Calculated properties

Task: estimate the WC result for Co4HfZrSi4 [C2/m] (remark: doubtful: it includes the strain energy of another functional's geometry).
Answer: energy of formation -0.83 eV per atom

Q: What does SevenNet-0+D3(BJ) (machine-learned potential) give for Cs2AgInCl6 double perovskite [Fm-3m]?
A: The energy of formation is -1.57 eV per atom.

Q: What does PBE+D3(BJ) give for NbPI [P-6m2]?
A: The energy of formation is -0.39 eV per atom.

Task: estimate the PET-OMat-S (machine-learned potential) result for NbTa [P4/mmm].
Answer: energy of formation 0.17 eV per atom

Task: estimate the WC result for CdZnSn2O6 [R3].
Answer: energy of formation -1.62 eV per atom

Task: estimate the rev-vdW-DF2 result for orthorhombic GeS [Pnma].
Answer: energy of formation -0.40 eV per atom
Experiment gives it a formation enthalpy of -69 kJ/mol (298 K).

Q: What does DFT-PBE give for Ag2CoAl [Fm-3m]?
A: The energy of formation is 0.17 eV per atom.

Q: What does PET-OMat-S (machine-learned potential) give for TiNbGe2 [Pmm2] (remark: doubtful: it relaxed to a cell whose proportions differ from the given one's by over 8%)?
A: The energy of formation is -0.35 eV per atom.

Task: estimate the DFT (r2SCAN) result for In3AlN4 [R-3m].
Answer: energy of formation -0.19 eV per atom

Task: estimate the DFT-PBEsol result for WTaGeSi3 [Cm].
Answer: energy of formation -0.39 eV per atom

Task: estimate the MACE-MPA-0 (machine-learned potential) result for Ga3AlSb3As [Amm2].
Answer: energy of formation -0.21 eV per atom

Q: What does PET-OMat-S (machine-learned potential) give for TaTiCo6Al4 [Pmm2]?
A: The energy of formation is -0.51 eV per atom.

Task: estimate the DFT-PBE result for TiV2NbO8 [Cmm2].
Answer: energy of formation -2.62 eV per atom

Task: estimate the TPSS result for ZrSi3O8 [P3] (remark: doubtful: it includes the strain energy of another functional's geometry).
Answer: energy of formation -2.96 eV per atom

Q: What does SevenNet-0 (machine-learned potential) give for Ge7C [P3m1] (remark: doubtful: it relaxed to a cell whose proportions differ from the given one's by over 8%)?
A: The energy of formation is 0.30 eV per atom.

Q: What does PBE+U give for Eu3In4Si6 [P-3m1]?
A: The energy of formation is -0.19 eV per atom.

Q: What does DFT-PBEsol give for BaAu2Se2 [I4/mmm] (remark: doubtful: it includes the strain energy of another functional's geometry)?
A: The energy of formation is -0.66 eV per atom.

Task: estimate the MACE-MPA-0+D3(BJ) (machine-learned potential) result for GdScO3 [P3m1].
Answer: energy of formation -3.64 eV per atom

Task: estimate the PBE+U result for Ag2Co2TeO6 [C2/m].
Answer: energy of formation -1.18 eV per atom

Q: What does LAK give for ZrP2S6 [Fdd2] (remark: doubtful: it includes the strain energy of another functional's geometry)?
A: The energy of formation is -0.86 eV per atom.

Task: estimate the PBE+D3 result for CaIn2Si2 [P4mm].
Answer: energy of formation 0.05 eV per atom

Q: What does PET-MAD-S 1.6 (machine-learned potential) give for rocksalt CdTe [Fm-3m]?
A: The energy of formation is -0.42 eV per atom.
In experiments on CdTe (F-43m), the formation enthalpy is -92 kJ/mol, or -0.477 eV/atom (298 K).

Task: estimate the SevenNet-l3i5 (machine-learned potential) result for Mg3Cd3S4Se2 [Cm].
Answer: energy of formation -0.90 eV per atom

Q: What does WC give for BaCaNb2O6 [P4/mmm]?
A: The energy of formation is -3.10 eV per atom.